First-principles data

Si2GeC in Pm, #6
functional: r2SCAN
remark: doubtful: it includes the strain energy of another functional's geometry
ΔE_mix vs. Pm SiGe and Pm SiC: 33.96 meV/atom